Computed values

LDA gives calcite CaCO3 in R-3c (remark: of the electrons alone, at long wavelengths) a refractive index of 1.69 and a birefringence of 0.194. When it is measured, the refractive index is 1.59 (powder, mean index) and the size of the birefringence is 0.17 (calcite, at 589 nm).